Calculated properties

O interstitial in amorphous In-Ga-Zn-O (In:Ga:Zn = 1:1:4), at a site where it rests at charge 0 as a peroxide ion, with O bonded to Zn at 2.09 Å, Zn at 2.48 Å, In at 2.58 Å, and O bonded to Zn at 2.07 Å, In at 2.20 Å, In at 2.23 Å, Fermi level at the conduction band minimum, against ½O2; HSE06 hybrid DFT (remark: a learned potential made the glass; not checked against measurements, and a related check on crystals missed; one site in one model); energy required to form the defect in charge state 0: 1.21 eV; energy required to form the defect in charge state -2: -0.73 eV
O-covered Al(100) at a coverage of 18.9 O atoms/nm², starting from the clean surface, reaction 1/2 O2(g) → O(surface), 1.27 nm² cell; rev-vdW-DF2//r2SCAN+rVV10 (remark: r2SCAN+rVV10 missed its lab check; a rebuilt layer, which a real surface needn't reach); coverage-averaged reaction energy, 0 → this coverage: -4.97 eV; average ΔE of reaction over the coverage range from 12.6 per nm² to the present coverage: -5.10 eV
O-vacancy defect near the interface of an amorphous SiO<sub>2</sub> film on amorphous InGaZnO<sub>4</sub>, 6.3 Å into the amorphous InGaZnO4 from interface 2, total charge +2, reaction: H in the O vacancy + H on a nearby anion → the vacancy + H2; r2SCAN meta-GGA (remark: one path at one site in one model; the end is hardly a minimum; the reactants have a lower arrangement; only H's modes are counted, with one too many at the saddle; not checked against measurements); ZPE correction to E<sub>a</sub>,fwd with ordinary hydrogen (protium): -0.082 eV; change in forward barrier height due to zero-point energy, deuterated: -0.058 eV; zero-point contribution to the barrier of the back reaction with hydrogen: -0.005 eV; ZPE(transition state) − ZPE(final state) for deuterium: -0.004 eV; ZPE correction to ΔE<sub>rxn</sub> with ordinary hydrogen (protium): -0.077 eV; ZPE correction to ΔE<sub>rxn</sub> with D in place of H: -0.054 eV
am-Ga<sub>2</sub>O<sub>3</sub>, O atom (bonded to 3 Ga at 1.81 to 1.92 Å), defect-free, quenched sample 4; r2SCAN meta-GGA (remark: such values missed their lab check; a learned potential made the glass); ¹⁷O QCC (C_Q): 6.00 MHz; quadrupolar asymmetry parameter η<sub>Q</sub>: 0.41